Simulation summary

Q: What does mTASK give for ZnMg2CdTe4 (Pmm2)?
A: The computed bandgap is 3.07 eV.

Task: estimate the HSE result for the (001) surface of InMnI3 (C2/m) (10.6 Å film) (remark: not the ground state).
Answer: computed bandgap 3.28 eV

Q: What does r²SCAN give for Ti2N2O (Cmc2_1)?
A: The computed bandgap is 2.44 eV.

Q: What does GGA-PBEsol give for InFe2Ti (P4/mmm)?
A: The computed bandgap is 0.00 eV.

Task: estimate the MS0 result for the (100) surface of TiVAs (P4/nmm) (5.3 Å film).
Answer: computed bandgap 0.00 eV

Q: What does r2SCAN+D4 give for a sheet of In2S2Se (R-3m) (1 layer)?
A: The computed bandgap is 1.06 eV.

Task: estimate the GGA-PBEsol result for Al5NiCo4(110) (P4/mmm) (8.0 Å film).
Answer: computed bandgap 0.00 eV

Q: What does HISS give for Zr6N2O(001) (Pnnm) (19.5 Å film)?
A: The computed bandgap is 0.00 eV.